Computed values

* magnesium plumbide in Fm$\bar{3}$m: r2SCAN density 5.34 g/cm³, energy above competing phases -50 meV/atom, cohesive energy 2.25 eV/atom [experiment: density = 5.1 g/cm³ (antifluorite)]
* Pd$_{2}$BaAsP in I4/mmm: r2SCAN magnetic moment 0.0 μB/atom
* Sn$_{4}$Ir in P3$_{1}$21: r2SCAN magnetic moment 0.0 μB/atom
* In$_{3}$Pd$_{4}$Y in Im$\bar{3}$m: r²SCAN, from the optical spectrum plasma energy of the free electrons 6.55 eV
* TlInSn2S4 in C2/m: r²SCAN+rVV10 formation energy -0.6 eV/atom
* LuYS3 in Imm2: DD-r²SCANH with spin-orbit coupling calculated band gap 3.0 eV
* GaAl2AsS3 in Cm: r²SCAN+rVV10 with independent particles and HSE06's gap, at 589 nm birefringence at 589 nm, if that lies below the direct gap 0.064, refractive index at 589 nm, if that lies below the direct gap 2.54
* RhCaSi$_{2}$ in Cmcm: PBEsol with the coupling to phonons Sommerfeld coefficient γ 7.21 mJ/(mol K²)